First-principles data

[r²SCAN+U] AgCr3O8 (C2/m, No. 12): magnetisation μ₀M with spins free to rotate = 0.00 T, ΔE = E(FM) − E(lowest order, noncollinear included) = 5 meV per magnetic atom